An O atom (bonded to 1 In and 3 Zn; 3.58 Å from the defect) at an O vacancy with one H 3.4 Å away (charge -1; as H on metal; the missing O was bonded to 3 In and 1 Zn; the metals nearest to the vacant site are In at 1.7 Å, Zn at 2.0 Å, Zn at 2.2 Å, Zn at 2.7 Å and Zn at 3.0 Å) in amorphous ternary oxide containing indium and zinc in a mole ratio of 1 to 3 was studied in HSE06 on r²SCAN geometries (remark: such values missed their lab check; a learned potential made the glass; it may ionize in a larger cell; metals trap two of the electrons, and in HSE06 such forms are almost never as stable as charge +1; the sign means little, as η is near 1), where its quadrupole coupling C_Q of ¹⁷O equals 4.42 MHz. An O atom (bonded to 3 In and 1 Ga; 3.30 Å from the defect) at an O vacancy with two H 2.1 and 4.1 Å away (charge +2; as one H on metal and a hydroxyl; the missing O was bonded to 1 In and 2 Ga; the metals nearest to the vacant site are Ga at 2.4 Å, In at 2.5 Å, Ga at 2.6 Å, In at 3.2 Å and In at 3.3 Å) in amorphous In-Ga-Zn-O (In:Ga:Zn = 3:2:1) was studied in HSE06 on r²SCAN geometries (remark: such values missed their lab check; a learned potential made the glass), where its quadrupole coupling C_Q of ¹⁷O equals -2.50 MHz. Within r²SCAN, an O atom (bonded to 3 In and 1 Ga at 2.07 to 2.21 Å) in amorphous ternary oxide containing indium and gallium in a mole ratio of 3 to 1 (quenched structure 7, no defects) (remark: such values missed their lab check; a learned potential made the glass) is found to have a quadrupole coupling C_Q of ¹⁷O of 2.23 MHz and a field-gradient asymmetry η of 0.21. Within r²SCAN, an O atom (bonded to 3 In; 3.01 Å from the defect) at interstitial H (charge +1; as a hydroxyl; nearest metals In at 2.6 Å, In at 2.8 Å, In at 2.9 Å, In at 2.9 Å and In at 3.1 Å) in amorphous ternary oxide containing indium and zinc in a mole ratio of 5 to 1 (remark: such values missed their lab check; a learned potential made the glass) is found to have a quadrupole coupling C_Q of ¹⁷O of 5.59 MHz and a field-gradient asymmetry η of 0.46. An O atom (bonded to 1 In, 1 Ga and 1 Zn; 2.66 Å from the defect) at interstitial H (charge -1; as H on metal; nearest metals Ga at 1.6 Å, In at 2.2 Å, Zn at 2.6 Å, Zn at 2.7 Å and Ga at 3.6 Å) in amorphous In-Ga-Zn-O (In:Ga:Zn = 1:1:2) was studied in r²SCAN (remark: such values missed their lab check; a learned potential made the glass; usually not the lowest form at this charge; includes a lasting rearrangement of the glass), where its quadrupole coupling C_Q of ¹⁷O equals 4.25 MHz and its field-gradient asymmetry η equals 0.60. Within LAK on r²SCAN geometries, an O atom (bonded to 3 In and 1 Zn; 3.05 Å from the defect) at an O vacancy (charge +2; the missing O was bonded to 2 In and 1 Ga; nearest metals Ga at 2.2 Å, In at 2.3 Å, In at 2.4 Å, Zn at 3.0 Å and In at 3.0 Å) in amorphous In-Ga-Zn-O (In:Ga:Zn = 4:1:1) (remark: such values missed their lab check; a learned potential made the glass; includes a lasting rearrangement of the glass) is found to have a quadrupole coupling C_Q of ¹⁷O of 4.25 MHz. Within HSE06 on r²SCAN geometries, an O atom (bonded to 2 Ga and 1 Zn at 1.82 to 1.93 Å) in amorphous ternary oxide containing gallium and zinc in a mole ratio of 1 to 1 (quenched structure 4, no defects) (remark: such values missed their lab check; a learned potential made the glass) is found to have a quadrupole coupling C_Q of ¹⁷O of 5.83 MHz. Within HSE06 on r²SCAN geometries, an O atom (bonded to 2 Ga and 1 Zn; 3.20 Å from the defect) at an O vacancy with one H 2.0 Å away (charge -1; as H on metal; the missing O was bonded to 2 Ga and 2 Zn; the metals nearest to the vacant site are Ga at 1.5 Å, Zn at 1.6 Å, Ga at 2.0 Å, Zn at 2.7 Å and Zn at 2.8 Å) in amorphous ternary oxide containing gallium and zinc in a mole ratio of 2 to 1 (remark: such values missed their lab check; a learned potential made the glass; metals trap two of the electrons) is found to have a quadrupole coupling C_Q of ¹⁷O of 5.52 MHz. Within HSE06 on r²SCAN geometries, an O atom (bonded to 3 In and 1 Zn at 2.06 to 2.18 Å) in amorphous In-Zn oxide (In:Zn = 2:1) (defect-free, quenched sample 5) (remark: such values missed their lab check; a learned potential made the glass) is found to have a quadrupole coupling C_Q of ¹⁷O of -3.02 MHz. Within HSE06 on r²SCAN geometries, an O atom (bonded to 1 In, 1 Ga and 2 Zn; to 1 Ga and 2 Zn without the defect; 2.74 Å from the defect) at an O vacancy holding one H (charge -1; as H on metal; the missing O was bonded to 2 In and 2 Zn; nearest metals In at 1.6 Å, In at 2.0 Å, Zn at 2.1 Å, Zn at 3.2 Å and Zn at 3.5 Å) in amorphous In-Ga-Zn oxide (In:Ga:Zn = 5:1:3) (remark: such values missed their lab check; a learned potential made the glass; metals trap two of the electrons, and in HSE06 such forms are almost never as stable as charge +1) is found to have a quadrupole coupling C_Q of ¹⁷O of 3.74 MHz. Within r²SCAN, an O atom (bonded to 3 In; 3.31 Å from the defect) at an O vacancy (charge +2; the missing O was bonded to 1 In and 2 Ga; nearest metals Ga at 2.6 Å, In at 2.7 Å, In at 2.9 Å, Ga at 2.9 Å and Ga at 3.5 Å) in amorphous ternary oxide containing indium and gallium in a mole ratio of 2 to 1 (remark: such values missed their lab check; a learned potential made the glass; includes a lasting rearrangement of the glass) is found to have a quadrupole coupling C_Q of ¹⁷O of 5.20 MHz and a field-gradient asymmetry η of 0.74. An O atom (bonded to 3 Ga; 3.04 Å from the defect) at an O vacancy with one H 2.1 Å away (charge -1; as H on metal; the missing O was bonded to 3 Ga; the metals nearest to the vacant site are Ga at 1.4 Å, Ga at 1.6 Å, Ga at 2.2 Å, Ga at 3.2 Å and Ga at 3.6 Å) in amorphous Ga$_2$O$_3$ was studied in LAK on r²SCAN geometries (remark: such values missed their lab check; a learned potential made the glass; metals trap two of the electrons), where its quadrupole coupling C_Q of ¹⁷O equals 4.43 MHz. Within r²SCAN, an O atom (neighbours Zn at 1.96 Å (which has 4 O), In at 2.06 Å (5 O), Zn at 2.20 Å (4 O), In at 2.38 Å (6 O); 2.43 Å from the defect) at interstitial H (charge -1; as H on metal; nearest metals Zn at 1.7 Å, Zn at 2.0 Å, In at 2.0 Å, In at 2.8 Å and Zn at 3.3 Å) in amorphous ternary oxide containing indium and zinc in a mole ratio of 1 to 2 (remark: such values missed their lab check; a learned potential made the glass; it may ionize in a larger cell; usually not the lowest form at this charge) is found to have a quadrupole coupling C_Q of ¹⁷O of -3.72 MHz and a field-gradient asymmetry η of 0.38. An O atom (bonded to 1 Ga and 2 Zn; to 2 Ga and 1 Zn without the defect; 3.86 Å from the defect) at an O vacancy holding one H (charge +1; as H on metal; the missing O was bonded to 2 Ga and 1 Zn; nearest metals Ga at 2.0 Å, Ga at 2.0 Å, Zn at 2.6 Å, Ga at 3.1 Å and Ga at 3.3 Å) in amorphous Ga-Zn oxide (Ga:Zn = 5:1) was studied in r²SCAN (remark: such values missed their lab check; a learned potential made the glass), where its quadrupole coupling C_Q of ¹⁷O equals 4.32 MHz and its field-gradient asymmetry η equals 0.86. Within r²SCAN, an O atom (bonded to 2 In and 1 Ga; 2.96 Å from the defect) at an O vacancy with one H 4.2 Å away (charge -1; as H on metal; the missing O was bonded to 2 In, 1 Ga and 1 Zn; the metals nearest to the vacant site are In at 1.6 Å, In at 2.0 Å, Zn at 2.2 Å, Ga at 3.3 Å and Ga at 3.4 Å) in amorphous InGaZnO$_4$ (remark: such values missed their lab check; a learned potential made the glass; metals trap two of the electrons, and in HSE06 such forms are almost never as stable as charge +1) is found to have a quadrupole coupling C_Q of ¹⁷O of 6.07 MHz and a field-gradient asymmetry η of 0.33. An O atom (bonded to 4 Zn; 3.50 Å from the defect) at interstitial H (charge +1; as a hydroxyl; nearest metals Zn at 2.3 Å, Zn at 2.4 Å, Ga at 2.5 Å, Zn at 2.6 Å and Ga at 2.7 Å) in amorphous In-Ga-Zn oxide (In:Ga:Zn = 1:3:6) was studied in HSE06 on r²SCAN geometries (remark: such values missed their lab check; a learned potential made the glass), where its quadrupole coupling C_Q of ¹⁷O equals -1.32 MHz. An O atom (bonded to 4 In; 3.68 Å from the defect) at an O vacancy (charge +2; the missing O was bonded to 4 In; nearest metals In at 2.1 Å, In at 2.4 Å, In at 2.4 Å, In at 2.7 Å and In at 3.6 Å) in amorphous In-Ga-Zn-O (In:Ga:Zn = 10:1:1) was studied in HSE06 on r²SCAN geometries (remark: such values missed their lab check; a learned potential made the glass), where its quadrupole coupling C_Q of ¹⁷O equals 2.29 MHz. Within LAK on r²SCAN geometries, an O atom (bonded to 3 In and 1 Zn; to 2 In and 2 Zn without the defect; 2.19 Å from the defect) at interstitial H (charge -1; as a hydroxyl; nearest metals Zn at 2.4 Å, Zn at 2.4 Å, Zn at 2.6 Å, Zn at 2.8 Å and In at 2.9 Å) in amorphous ternary oxide containing indium and zinc in a mole ratio of 1 to 5 (remark: such values missed their lab check; a learned potential made the glass; it may ionize in a larger cell; metals trap two of the electrons, and in HSE06 such forms are almost never as stable as charge +1) is found to have a quadrupole coupling C_Q of ¹⁷O of 2.01 MHz. Within HSE06 on r²SCAN geometries, an O atom (bonded to 3 In; 2.93 Å from the defect) at an O vacancy holding two H (charge 0; as two H on metals; the missing O was bonded to 1 Ga and 3 Zn; nearest metals Zn at 1.9 Å, Zn at 2.0 Å, Zn at 2.5 Å, Ga at 3.2 Å and Zn at 3.3 Å) in amorphous In-Ga-Zn-O (In:Ga:Zn = 2:1:3) (remark: such values missed their lab check; a learned potential made the glass) is found to have a quadrupole coupling C_Q of ¹⁷O of 5.49 MHz. An O atom (bonded to 1 In and 2 Ga; 3.06 Å from the defect) at an O vacancy (charge 0; the missing O was bonded to 2 In, 1 Ga and 1 Zn; nearest metals Zn at 1.6 Å, Ga at 1.7 Å, In at 2.4 Å, In at 2.6 Å and In at 3.5 Å) in amorphous In-Ga-Zn oxide (In:Ga:Zn = 2:3:1) was studied in LAK on r²SCAN geometries (remark: such values missed their lab check; a learned potential made the glass), where its quadrupole coupling C_Q of ¹⁷O equals 4.31 MHz. Within r²SCAN, an O atom (bonded to 3 Ga; 2.77 Å from the defect) (the lower in coupling of 2 such) at an O vacancy with one H 2.9 Å away (charge -1; as H on metal; the missing O was bonded to 4 Ga; the metals nearest to the vacant site are Ga at 1.4 Å, Ga at 1.5 Å, Ga at 2.4 Å, Ga at 3.5 Å and Ga at 3.8 Å) in amorphous ternary oxide containing indium and gallium in a mole ratio of 1 to 5 (remark: such values missed their lab check; a learned potential made the glass; metals trap two of the electrons, and in HSE06 such forms are almost never as stable as charge +1) is found to have a quadrupole coupling C_Q of ¹⁷O of 4.58 MHz and a field-gradient asymmetry η of 0.57. Within HSE06 on r²SCAN geometries, an O atom (bonded to 2 In and 1 Ga; 3.24 Å from the defect) at an O vacancy (charge +2; the missing O was bonded to 4 In; nearest metals In at 2.2 Å, In at 2.4 Å, In at 2.5 Å, In at 2.8 Å and Zn at 3.3 Å) in amorphous In-Ga-Zn-O (In:Ga:Zn = 3:1:1) (remark: such values missed their lab check; a learned potential made the glass; includes a lasting rearrangement of the glass) is found to have a quadrupole coupling C_Q of ¹⁷O of 3.85 MHz. An O atom (bonded to 3 In and 1 Zn; 2.99 Å from the defect) at an O vacancy with one H 4.1 Å away (charge -1; as H on metal; the missing O was bonded to 2 In and 2 Zn; the metals nearest to the vacant site are Zn at 1.6 Å, In at 1.8 Å, In at 2.5 Å, In at 3.1 Å and Zn at 3.3 Å) in amorphous ternary oxide containing indium and zinc in a mole ratio of 1 to 1 was studied in HSE06 on r²SCAN geometries (remark: such values missed their lab check; a learned potential made the glass; metals trap two of the electrons, and in HSE06 such forms are almost never as stable as charge +1), where its quadrupole coupling C_Q of ¹⁷O equals -2.75 MHz. Within HSE06 on r²SCAN geometries, an O atom (bonded to 3 Ga at 1.84 to 2.00 Å) in amorphous ternary oxide containing indium and gallium in a mole ratio of 1 to 2 (quenched structure 5, no defects) (remark: such values missed their lab check; a learned potential made the glass) is found to have a quadrupole coupling C_Q of ¹⁷O of 5.34 MHz. Within r²SCAN, an O atom (bonded to 1 In and 3 Ga; to 3 Ga without the defect; 3.33 Å from the defect) at an O vacancy (charge 0; the missing O was bonded to 1 In, 1 Ga and 2 Zn; nearest metals Zn at 1.7 Å, In at 1.7 Å, Zn at 1.8 Å, Ga at 2.4 Å and Ga at 3.6 Å) in amorphous In-Ga-Zn-O (In:Ga:Zn = 1:4:1) (remark: such values missed their lab check; a learned potential made the glass) is found to have a quadrupole coupling C_Q of ¹⁷O of 3.20 MHz and a field-gradient asymmetry η of 0.71. Within HSE06 on r²SCAN geometries, an O atom (bonded to 1 In, 1 Ga and 2 Zn; 2.73 Å from the defect) at an O vacancy holding two H (charge +2; as one H on metal and a hydroxyl; the missing O was bonded to 1 In, 1 Ga and 2 Zn; nearest metals Ga at 1.9 Å, Zn at 2.0 Å, In at 2.6 Å, Ga at 3.3 Å and Zn at 3.5 Å) in amorphous In-Ga-Zn-O (In:Ga:Zn = 1:1:4) (remark: such values missed their lab check; a learned potential made the glass; the structure isn't a minimum in HSE06) is found to have a quadrupole coupling C_Q of ¹⁷O of 2.15 MHz. An O atom (bonded to 3 In and 1 Ga; 3.79 Å from the defect) at two interstitial H from a split H2 (charge 0; as one H on metal and a hydroxyl; the metals nearest to either H are Zn at 1.6 Å, Zn at 1.9 Å, Ga at 2.3 Å, Zn at 2.5 Å and In at 2.7 Å) in amorphous In-Ga-Zn-O (In:Ga:Zn = 3:1:2) was studied in LAK on r²SCAN geometries (remark: such values missed their lab check; a learned potential made the glass; includes a lasting rearrangement of the glass; the sign means little, as η is near 1), where its quadrupole coupling C_Q of ¹⁷O equals -2.95 MHz. An O atom (bonded to 4 Zn; 3.05 Å from the defect) at an O vacancy with one H 2.5 Å away (charge -1; as H on metal; the missing O was bonded to 1 Ga and 3 Zn; the metals nearest to the vacant site are Ga at 1.6 Å, Zn at 1.6 Å, Zn at 1.7 Å, Zn at 2.5 Å and Ga at 3.2 Å) in amorphous ternary oxide containing gallium and zinc in a mole ratio of 1 to 5 was studied in r²SCAN (remark: such values missed their lab check; a learned potential made the glass; metals trap two of the electrons, and in HSE06 such forms are almost never as stable as charge +1), where its quadrupole coupling C_Q of ¹⁷O equals -1.38 MHz and its field-gradient asymmetry η equals 0.88. An O atom (bonded to 3 In; 3.55 Å from the defect) at interstitial H (charge +1; as a hydroxyl; nearest metals In at 2.6 Å, In at 2.7 Å, In at 3.1 Å, In at 3.3 Å and In at 3.4 Å) in amorphous In$_2$O$_3$ was studied in LAK on r²SCAN geometries (remark: such values missed their lab check; a learned potential made the glass; includes a lasting rearrangement of the glass), where its quadrupole coupling C_Q of ¹⁷O equals 5.58 MHz. An O atom (bonded to 2 In and 1 Zn; to 3 In and 1 Zn without the defect; 2.84 Å from the defect) at an O vacancy (charge +2; the missing O was bonded to 1 In and 2 Zn; nearest metals In at 2.2 Å, Zn at 2.7 Å, Zn at 2.8 Å, Zn at 2.8 Å and Zn at 3.0 Å) in amorphous In-Ga-Zn-O (In:Ga:Zn = 5:1:6) was studied in LAK on r²SCAN geometries (remark: such values missed their lab check; a learned potential made the glass; includes a lasting rearrangement of the glass), where its quadrupole coupling C_Q of ¹⁷O equals 2.56 MHz. Within LAK on r²SCAN geometries, an O atom (neighbours In at 2.08 Å (which has 5 O), In at 2.10 Å (6 O), In at 2.13 Å (5 O); 2.38 Å from the defect) at an O vacancy (charge +2; the missing O was bonded to 3 In and 1 Ga; nearest metals In at 2.1 Å, Ga at 2.2 Å, In at 2.3 Å, In at 2.6 Å and Ga at 3.4 Å) in amorphous In-Ga oxide (In:Ga = 1:1) (remark: such values missed their lab check; a learned potential made the glass) is found to have a quadrupole coupling C_Q of ¹⁷O of 2.59 MHz and a field-gradient asymmetry η of 0.49. Within LAK on r²SCAN geometries, an O atom (bonded to 1 In, 2 Ga and 1 Zn; 3.29 Å from the defect) at an O vacancy (charge +2; the missing O was bonded to 2 In, 1 Ga and 1 Zn; nearest metals In at 2.3 Å, In at 2.5 Å, Ga at 2.5 Å, Zn at 2.5 Å and In at 3.3 Å) in amorphous In-Ga-Zn-O (In:Ga:Zn = 1:2:1) (remark: such values missed their lab check; a learned potential made the glass) is found to have a quadrupole coupling C_Q of ¹⁷O of -2.45 MHz.